Simulation summary

crystal & system & method & remark & result \\
\hline
clean TiN(100) & reaction SiMe2(nOct)(NMe2) → C12H28NSi* + H* (by C-H scission, with the H going to the surface's N; SiMe2(nOct)(NMe2) = (dimethylamino)dimethyl(octyl)silane), 1.78 nm² of surface per supercell & r2SCAN+rVV10 & crowded by its periodic images & Bader charge on the reacting Ti atom in the transition state 1.86 e; Bader charge on the reacting N atom in the transition state -1.74 e; Bader charge on the reacting C atom in the transition state -1.15 e; Bader charge on the reacting H atom in the transition state 0.35 e \\
bare C54-TiSi2(001) & reaction HfCp(OMe)3 → C8H13HfO3* + H* (by C-H scission; HfCp(OMe)3 = (cyclopentadienyl)trimethoxohafnium), 1.57 nm² cell & r2SCAN+rVV10 & other bonds change too; the slab has a lower form & Bader charge on the reacting Ti atom in the transition state 1.37 e; Bader charge on the reacting C atom in the transition state -0.45 e; Bader charge on the reacting H atom in the transition state -0.14 e \\